First-principles data

- YCuIn (space group P31m, No. 157), Zn_{Cu} (next to 3 In and 6 Y), 1 of 9 replaced: r2SCAN+rVV10 substitutional energy -0.15 eV
- NiCu6Zn (space group P4/mmm, No. 123), H_{i}^{0}, 32-atom supercell: r2SCAN meta-GGA max. displacement of host atoms 0.082 Å
- zinc-blende AlN, Co_{Al}, x_Co = 3.7%: BEEF-vdW total spin magnetic moment of the cell 4.001 μ_B, largest local magnetic moment (spin contribution) 2.643 μ_B
- La8Sb5S3 (space group R-3m): MACE-MPA-0 (machine-learned potential) shear modulus (VRH average) 31.60 GPa, modulus of elasticity (Hill average) 80.08 GPa, second-order elastic constant C11 96.03 GPa, second-order elastic constant C12 32.08 GPa, second-order elastic constant C13 44.21 GPa, second-order elastic constant C33 82.65 GPa